Simulation summary

amorphous Ga-Zn oxide (Ga:Zn = 5:1), Ga atom (bonded to 4 O; 3.39 Å from the defect) at an O vacancy holding two H (charge 0; as two H on metals; the missing O was bonded to 3 Ga; nearest metals Ga at 1.7 Å, Ga at 1.9 Å, Ga at 2.3 Å, Ga at 3.3 Å and Ga at 3.4 Å) by r²SCAN (remark: such values missed their lab check; a learned potential made the glass; the sign means little, as η is near 1) → ⁷¹Ga quadrupole coupling C_Q (eQV_zz/h) -15.4 MHz, electric-field-gradient (EFG) asymmetry η 0.92
InP(110) slab, initially bare, with O surface coverage of 2.0 atoms per square nanometre, removal of one surface atom as In(g), surface unit cell of 1.47 nm² by r²SCAN+rVV10 (remark: not checked against measurements; a rebuilt layer, which a real surface needn't reach; an upper bound) → energy cost of removal at the easiest site found, with any ligands abstracted from the surface 5.36 eV
formation of cyclo[CCCHCHCH]* and H* from cyclo[CCHCHCHCH]* on the Sc/Si-terminated ScSi(010) slab (bulk axes c < a < b) by rev-vdW-DF2 (remark: not checked against measurements) → reaction energy with each species adsorbed separately 0.13 eV
the gas-phase ligand exchange Rh(CH3)3F3 + Al(CH3)3 → Rh(CH3)4F2 + Al(CH3)2F by PBE0-D3(BJ) on a saddle from the learned potential OrbMol-v2 (remark: not checked against measurements; DFT didn't confirm this saddle; a species has a lower, rearranged form) → transition-state electronic energy relative to the separated reactants (doublet path, step 1 of 2) -214.9 kJ/mol, transition-state electronic energy relative to the separated reactants (doublet path, step 2 of 2) -309.3 kJ/mol
non-crystalline In-Zn oxide of metal composition In:Zn = 5:1, O atom (bonded to 4 In at 2.12 to 2.40 Å), quenched, defect-free, sample ID 7 by r²SCAN (remark: such values missed their lab check; a learned potential made the glass) → ¹⁷O QCC (C_Q) 2.66 MHz, electric-field-gradient (EFG) asymmetry η 0.36
SiH3SiH on the Ni/Si-terminated NiSi(010) surface (b < a < c setting) by rev-vdW-DF2 → minimum Si(ads)-Si(surf) bond distance 2.29 Å, shortest adsorbate-to-substrate Si–Ni bond distance 2.31 Å, shortest adsorbate-to-substrate H–Ni bond distance 1.63 Å, d_max(Si-H) within the adsorbate 1.69 Å, intramolecular Si–Si bond length of the adsorbed species 2.60 Å
AlP (aluminium phosphide) (F-43m), shear plane (111), shear direction [1-10], remaining stresses zero by r²SCAN → bond distance r_Al–P (bond with the largest elongation, shear strain 38.5%) 2.454 Å
subsurface B_i in NiSi2(111) (Si termination), B: 2.0 at./nm², strongest-binding site ≤ 2.58 Å deep by RPBE on rescaled rev-vdW-DF2 geometries (remark: the same calculation in rev-vdW-DF2 missed its lab check on pure metals; a host atom moved far off its site; metastable, as a structure with a displaced host atom lies lower) → energy of absorption per B atom from BH3 gas with release of 3/2 H2 gas (negative if exothermic) 1.48 eV, ΔE relative to on-surface B 0.41 eV
protonolysis reaction TiHI3(g) + H2(g) → TiH2I2(g) + HI(g) by ωB97M-V//ωB97X-D3(BJ) (remark: this method missed its lab check on transition metals' reaction enthalpies) → ΔH_rxn at 298 K 164.2 kJ mol⁻¹, ΔrG(100 °C, 1 bar) 149.9 kJ mol⁻¹, ΔrG(200 °C, 1 bar) 145.5 kJ mol⁻¹, ΔrG(300 °C, 1 bar) 141.2 kJ mol⁻¹, ΔrG(400 °C, 1 bar) 136.8 kJ mol⁻¹
densified SiO2 glass, reaction Si-O + HCl → Si-Cl + H-O of one molecule with one Si-O bond, at a typical Si–O–Si linkage of 139°, breaking bond 1.62 Å, target Si bonded to 4 O, leaving O to 2 Si by PBE0-D3(BJ) on r²SCAN+rVV10 geometries (remark: the glass is a bond-switching model; the attacked bond doesn't fully break) → theoretical zone-centre energy gap of the cell at the reaction's saddle point 6.79 eV, theoretical Γ-point electronic gap of the cell in the reaction's final state 6.77 eV
CH3CH2O on Ir(111) with 7.8 preadsorbed Cl atoms per nm², 1.03 nm² surface supercell by optB88-vdW//rev-vdW-DF2 (remark: the same calculation in rev-vdW-DF2 missed its lab check on clean surfaces; the layer rearranges into a higher form than its reference, and a lower one may exist; the search may have missed a lower arrangement of the layer) → formation energy w.r.t. CH4(g) + H2O(g) + H2(g) 1.94 eV, ΔE_ads relative to the clean surface (positive = weaker adsorption) 0.54 eV
initially bare Cu2O(111), after replacing 4.8 O per nm² by 2 Cl each, 1.24 nm² cell by r²SCAN+rVV10 (remark: a rebuilt layer, which a real surface needn't reach; from a provisional projection) → mean Cl-Cu ICOHP for added Cl bonded to 2 Cu -2.49 eV, mean BO(Cl–Cu) by ICOBI, added Cl bonded to 2 Cu 0.36
Co(0001) + 9.5 Cl/nm² (adsorbed on the bare surface), removal of one surface atom as Co(g), surface unit cell of 0.63 nm² by rev-vdW-DF2//r²SCAN+rVV10 (remark: not checked against measurements; an upper bound; its electronic state is in doubt) → energy cost of removal at the easiest site found, with any ligands abstracted from the surface 5.79 eV
aqueous cleavage of the Ge-O bond of GeH2(GeH3)-OH (a cluster model of germanium) by HF with H3O⁺, microsolvated by 3 additional H2O, c(preassociated etchant) = 1 mol/L, associative path by PBE0-D3(BJ)/SMD//B3LYP-D4 (remark: this method missed its lab check) → G(reactant complex) − G(separated reactants) at 25 °C 16.4 kJ mol⁻¹
hydroxylated monoclinic ZrO2(-111), with 4.5 bridging OH per nm², reaction O-H* + ZrCp(NMe2)3 → O-Zr(C5H5)(NMe2)2* + HNMe2 (first ligand exchange), 1.33 nm² cell by rev-vdW-DF2//r²SCAN+rVV10 (remark: r2SCAN+rVV10 missed its lab check on barriers; the path ends above the lowest product, and the step's own rise may be far lower; the saddle covers only part of the step; the saddle may be that of another motion) → overall activation energy, largest rise from any state to a later one, with desorption included 0.24 eV
amorphous In-Ga-Zn oxide (In:Ga:Zn = 2:1:3), Zn atom (bonded to 4 O; 3.56 Å from the defect) at interstitial H (charge -1; as a hydroxyl; nearest metals Zn at 2.5 Å, Zn at 2.6 Å, In at 2.8 Å, Ga at 3.0 Å and In at 3.2 Å) by r²SCAN (remark: not checked against measurements; a learned potential made the glass; it may ionize in a larger cell; metals trap two of the electrons, and in HSE06 such forms are almost never as stable as charge +1; includes a lasting rearrangement of the glass; without the cell's charged background, about 0.2 eV higher per unit of positive charge; with the core hole its sign may differ) → initial-state Zn 1s core-level shift (CLS) from the mean Zn binding energy in the defect-free film -0.25 eV, initial-state Zn 1s core-level binding energy shift relative to the same atom in the defect-free structure -0.06 eV